Computed values

compound, symmetry, functional, result
SAt2O6, C2/c, r2SCAN+rVV10, average S Bader charge 4.04 e; average At Bader charge 1.76 e; average O Bader charge -1.26 e
Th2FeB10, Pbam, r2SCAN, average Th Bader charge 2.05 e; average Fe Bader charge 0.11 e; average B Bader charge -0.42 e